Simulation summary

formula; symmetry; system; theory; remark; result
baddeleyite (zirconia); -; pair made of O-site N and Zr-site Sc, charge +1, spin 1/2, on the O site with 3 Zr at a mean 2.09 Å, about C1 symmetry, nucleus: Sc with 6 O at 2.06 to 2.27 Å and 1 N at 2.13 Å, part of the defect, 2.13 Å from the atom with the most spin; r2SCAN on HSE06 geometries; not checked against measurements; C_Q(⁴⁵Sc) 22.4 MHz
4H-SiC; P63mc; As on Si's site next to Sc on Si's site, 4H polytype, charge +1, spin 1/2, on the hexagonal site of Si and the quasi-cubic site of Si, about Cs symmetry, nucleus: Sc with 5 C at 2.09 to 2.89 Å, part of the defect, 2.16 Å from the atom with the most spin; DFT-HSE06; not checked against measurements; "C_Q(⁴⁵Sc) 16.5 MHz; EFG asymmetry parameter η 0.83"